DFT results

Task: estimate the DFT (PBEsol) result for HgGeMgO3 (space group Pmm2) (at 12 GPa).
Answer: volume 11.5 Å³ per atom